* Ti3Si4C7 in R3m, (10-10) biaxial strain, ε = -1%: r2SCAN meta-GGA energy relative to the unstrained cell 3.181 meV/atom, mean in-plane stress, positive in tension -4.497 GPa
* PdAl in P2_13, sheared by +2.25% between the [110] and [001] axes: MACE-MPA-0 (machine-learned potential) energy relative to the unstrained cell 1.419 meV/atom, shear stress 1.380 GPa
* ScAgSe2 in R3m, +3% [0001] uniaxial strain: PET-OMat-S+D3(BJ) (machine-learned potential) energy relative to the unstrained cell 5.330 meV/atom, uniaxial stress, positive in tension 2.565 GPa
* Na2HgSiS4 in I-42m, -1.5% [110] uniaxial strain: r2SCAN meta-GGA energy relative to the unstrained cell 1.070 meV/atom, uniaxial stress, positive in tension -0.952 GPa
* Ba2Bi2O2S3 in C2/m, (100) biaxial strain, ε = -0.75%: r2SCAN meta-GGA energy relative to the unstrained cell 0.656 meV/atom, mean in-plane stress, positive in tension -0.567 GPa
* Ga5Al2SbAs6 in R3m, +2% [11-20] uniaxial strain: r2SCAN meta-GGA energy relative to the unstrained cell 3.248 meV/atom, uniaxial stress, positive in tension 2.165 GPa
* ZnIn4N4S in R3m, -1% biaxial strain in the (0001) plane: DFT (PBEsol) energy relative to the unstrained cell 2.520 meV/atom, mean in-plane stress, positive in tension -2.525 GPa
* BaSr3O4 in Pm-3m, (001) biaxial strain, ε = -1%: SevenNet-0 (machine-learned potential) energy relative to the unstrained cell 1.801 meV/atom, mean in-plane stress, positive in tension -1.565 GPa
* Cd3Hg2Se5 in I-4m2, +1% uniaxial strain along [100]: r2SCAN meta-GGA energy relative to the unstrained cell 0.375 meV/atom, uniaxial stress, positive in tension 0.413 GPa
* In4NAs3 in R3m, -2.4% biaxial strain in the (0001) plane, other dimensions held: PET-OMat-S (machine-learned potential) energy relative to the unstrained cell 12.55 meV/atom, mean in-plane stress, positive in tension -3.345 GPa
* tetragonal ZrO2, (100) biaxial strain, ε = +2%: r2SCAN meta-GGA energy relative to the unstrained cell 7.136 meV/atom, mean in-plane stress, positive in tension 5.040 GPa
* SnSi3 in P-4m2, -1.5% uniaxial strain along [100]: GFN1-xTB (tight binding) energy relative to the unstrained cell 1.423 meV/atom, uniaxial stress, positive in tension -1.349 GPa